Simulation summary

carbon (space group Fd-3m), point defect W_C, q = +2, with off-site relaxation of the tungsten atom / GGA-PBEsol (remark: from a small supercell, whose images affect the defect strongly) / distance from W to C (the 3 nearest C among the neighbors of W and of its starting site): 1.83 Å / stretching force constant between W and C (the 3 nearest C among the neighbors of W and of its starting site): 40.3 eV/Å² / distance from W to C (the 4th nearest C among the neighbors of W and of its starting site): 2.09 Å / stretching force constant between W and C (the 4th nearest C among the neighbors of W and of its starting site): 11.8 eV/Å²